Calculated properties

monoclinic HfO2 (P21/c), Al on Hf's site next to W on Hf's site, charge -2, spin 3/2, about C1 symmetry, nucleus: Hf with 7 O at 2.03 to 2.27 Å, 3.12 Å from the atom with the most spin
functional: HSE06
Voronoi atomic spin population ρ: 0.008 electrons
integrated s spin density inside the atomic PAW sphere: 0.001 electrons
d-orbital spin population in the atom's PAW sphere: 0.006 electrons